Calculated properties

Q: What does r²SCAN give for TaMoWReSe8 (#25) (remark: doubtful: it includes the strain energy of another functional's geometry)?
A: The energy of mixing from TaMo2ReSe8 and TaW2ReSe8 in the Pmm2 structure is 0.925 meV/atom.